DFT results

With DFT-r2SCAN, we obtain for MnCo5Ga6 (space group Immm) a shear modulus G of 69 GPa and a tensile modulus of 182 GPa.